Task: estimate the DD-r2SCANH with spin-orbit coupling result for NaBrO3 in P213.
Answer: excess of the least direct gap over the band gap by DD-r2SCANH 0.00 eV

Task: estimate the DD-r2SCANH with spin-orbit coupling result for TaOI$_{3}$ (tantalum oxytriiodide) in C2/m, no. 12.
Answer: excess of the least direct gap over the band gap by DD-r2SCANH 0.03 eV

Task: estimate the DD-r2SCANH with spin-orbit coupling result for PbSO$_{4}$ (lead(II) sulfate) in I$\bar{4}$2m, no. 121.
Answer: excess of the least direct gap over the band gap by DD-r2SCANH 0.00 eV

Task: estimate the DD-r2SCANH with spin-orbit coupling result for zinc-blende indium phosphide.
Answer: excess of the least direct gap over the band gap by DD-r2SCANH 0.00 eV

Task: estimate the DD-r2SCANH with spin-orbit coupling result for AsLa$_{2}$RbS$_{2}$ in P$\bar{3}$m1, no. 164.
Answer: excess of the least direct gap over the band gap by DD-r2SCANH 0.43 eV

Task: estimate the DD-r2SCANH with spin-orbit coupling result for La$_{2}$O$_{5}$Sr in P6$_{3}$/mmc, no. 194.
Answer: excess of the least direct gap over the band gap by DD-r2SCANH 0.13 eV

Task: estimate the DD-r2SCANH with spin-orbit coupling result for Cd$_{2}$SeTe in R3m, no. 160.
Answer: excess of the least direct gap over the band gap by DD-r2SCANH 0.00 eV

Task: estimate the DD-r2SCANH result for Al$_{4}$Mg$_{3}$N$_{10}$Si$_{3}$ in P1, no. 1.
Answer: excess of the least direct gap over the band gap by DD-r2SCANH 0.32 eV

Task: estimate the DD-r2SCANH with spin-orbit coupling result for RhVO4 in Pnc2.
Answer: excess of the least direct gap over the band gap by DD-r2SCANH 0.40 eV

Task: estimate the DD-r2SCANH with spin-orbit coupling result for F$_{6}$FrHfRb in P6$_{3}$mc, no. 186.
Answer: excess of the least direct gap over the band gap by DD-r2SCANH 0.00 eV

Q: What does DD-r2SCANH with spin-orbit coupling give for Al$_{3}$O$_{6}$Rh in R3, no. 146?
A: The excess of the least direct gap over the band gap by DD-r2SCANH is 0.01 eV.

Task: estimate the DD-r2SCANH with spin-orbit coupling result for RbLiBeF4 in P3.
Answer: excess of the least direct gap over the band gap by DD-r2SCANH 0.00 eV

Task: estimate the DD-r2SCANH with spin-orbit coupling result for MgO$_{3}$Pt in R$\bar{3}$, no. 148.
Answer: excess of the least direct gap over the band gap by DD-r2SCANH 0.08 eV

Q: What does DD-r2SCANH with spin-orbit coupling give for raspite-type PWO?
A: The excess of the least direct gap over the band gap by DD-r2SCANH is 0.03 eV.

Task: estimate the DD-r2SCANH with spin-orbit coupling result for HfZrO$_{4}$ (HZO) in P2$_{1}$, no. 4.
Answer: excess of the least direct gap over the band gap by DD-r2SCANH 0.19 eV

Task: estimate the DD-r2SCANH result for Mg(SO3F)2·2H2O in P21/c.
Answer: excess of the least direct gap over the band gap by DD-r2SCANH 0.05 eV